DFT results

harmonic transition-state theory on r²SCAN+rVV10//rev-vdW-DF2 run on the reaction SiBrCH3* → CH3* + SiBr* on Mo(110) (remark: the same calculation in rev-vdW-DF2 missed its lab check on barriers) finished: base-10 logarithm of the forward reaction rate constant in s⁻¹ at 200 °C = 9.4, base-10 logarithm of the forward reaction rate constant in s⁻¹ at 300 °C = 10.0, base-10 logarithm of the forward reaction rate constant in s⁻¹ at 400 °C = 10.4
harmonic transition-state theory on RPBE//rev-vdW-DF2 run on the reaction CHC* + O* → C2* + OH* on Rh(100) finished: log10(kf/s⁻¹) at 200 °C, per site at unit coverages = 0.6, log10(kf/s⁻¹) at 300 °C, per site at unit coverages = 2.7, log10(kf/s⁻¹) at 400 °C, per site at unit coverages = 4.2, log₁₀(k_−1/s⁻¹), reverse step, per site with θ = 1 for each reacting adsorbate, T = 300 °C = 9.1
harmonic transition-state theory on RPBE//rev-vdW-DF2 run on the reaction COH* → OH* + C* on Ir(100) finished: base-10 logarithm of the forward reaction rate constant in s⁻¹ at 200 °C = -1.9, base-10 logarithm of the forward reaction rate constant in s⁻¹ at 300 °C = 0.6, base-10 logarithm of the forward reaction rate constant in s⁻¹ at 400 °C = 2.4, log₁₀(k_−1/s⁻¹), reverse step, per site with θ = 1 for each reacting adsorbate, T = 300 °C = 0.8
harmonic transition-state theory on r²SCAN+rVV10//rev-vdW-DF2 run on reaction Ru(cymene)(chd)* → Ru(chd)* + cymene* on Ru(0001) precovered with 3.8 NH per nm², 1.59 nm² cell, chd: 1,3-cyclohexadiene, cymene: p-cymene (remark: the same calculation in rev-vdW-DF2 missed its lab check on clean surfaces' barriers; DFT didn't follow the whole path; the saddle is mainly another motion than the bond's breaking; may be too fast, as any rise to the separated fragments isn't counted) finished: base-10 logarithm of the forward reaction rate constant in s⁻¹ at 200 °C = 4.4, base-10 logarithm of the forward reaction rate constant in s⁻¹ at 300 °C = 5.8, base-10 logarithm of the forward reaction rate constant in s⁻¹ at 400 °C = 6.8
harmonic transition-state theory on optB88-vdW//rev-vdW-DF2 run on reaction Al(C2H5)2(dmap)* → Al(C2H5)(dmap)* + C2H5* on Al-terminated NiAl(100), dmap: 1-dimethylamino-2-propoxide (remark: the same calculation in rev-vdW-DF2 missed its lab check on barriers; no saddle was found on the path) finished: base-10 logarithm of the forward reaction rate constant in s⁻¹ at 200 °C = 13.0, base-10 logarithm of the forward reaction rate constant in s⁻¹ at 300 °C = 13.0, base-10 logarithm of the forward reaction rate constant in s⁻¹ at 400 °C = 13.1, log₁₀(k_−1/s⁻¹), reverse step, per site with θ = 1 for each reacting adsorbate, T = 300 °C = 5.8, log₁₀ of the surface reaction probability per collision from the gas phase at 300 °C = 0.0